DFT results

| formula | space group | system | theory | remark | result | lab value |
|---|---|---|---|---|---|---|
| Al$_5$GaN$_6$ | Cm | - | SCAN | - | computed largest gap near E$_F$ 4.546 eV; computed gap between the highest occupied and lowest unoccupied levels 4.546 eV | - |
| ZrBr2Cl2 | P2 | - | MACE-MPA-0+D3(BJ) (machine-learned potential) | - | cell volume per atom 30.4 Å^3/atom | - |
| AlN | - | Al-site Ge (Ge$_\text{Al}$), +2.4% biaxial strain in the (0001) plane, 1/36 doping | DFT-LDA | doubtful: the moment doesn't fit the electron count, so bands are partly filled on this k-mesh | total spin moment m$_s$ of the cell 0.778 μB; maximum atom-resolved spin moment 0.329 μB | - |
| FeNiPd(010) surface | Imm2 | film thickness 8.8 Å | GGA-PBEsol | - | DOS near E$_F$ (about ±0.2 eV) 1.069 states/eV per atom; spin polarization near the Fermi level -67.47 %; maximum atom-resolved spin moment 3.042 μB | - |
| GaNiTi | P$\bar{6}$2m | - | GGA-PBEsol | - | computed E$_g$ 0.00 eV | - |
| Pb$_2$SSe | R$\bar{3}$m | - | r²SCAN | doubtful: it includes the strain energy of another functional's geometry | ΔH$_f$ -0.69 eV per atom | - |
| α-cristobalite O$_2$Si(001) surface | P4$_3$2$_1$2 | film thickness 8.8 Å | PET-OMAD-S (machine-learned potential) | - | surface energy per unit area 2.01 J/m^2 | O2Si (amorphous): mean surface energy 0.259 J/m² (296 K, surface in air, HF solution calorimetry) |
| Mo$_3$SSe$_4$Te | Cm | Se-site P (P$_\text{Se}$) (site 1 of 4), 1 of 12 replaced | DFT-LDA | doubtful | total spin moment m$_s$ of the cell 0.317 μB; maximum atom-resolved spin moment 0.057 μB | - |
| Al$_3$Ga$_2$InSb$_6$ | P1 | - | r²SCAN | - | computed E$_g$ 0.86 eV | - |
| As$_2$GaIn$_4$Sb$_3$ | Cm | neutral In antisite on the As site (In$_\text{As}$) (site 2 of 2), 30 atoms per supercell, pure elements as reference | PET-OMat-S (machine-learned potential) | - | formation enthalpy 1.55 eV | - |
| YScGa4N6 | Cm | Zn substituting for Ga (site 2 of 2), 12.5% Zn | GGA-PBEsol | doubtful: the moment doesn't fit the electron count, so bands are partly filled on this k-mesh | total spin moment m$_s$ of the cell 0.882 μB; maximum atom-resolved spin moment 0.168 μB | - |
| AuCuSn(001) surface | I4/mmm | film thickness 12.8 Å | GGA-PBEsol | - | average nearest-neighbor distance ⟨d$_{NN}$⟩ 2.714 Å; slab thickness between the outermost nuclei 10.46 Å; smallest interatomic separation 2.657 Å | - |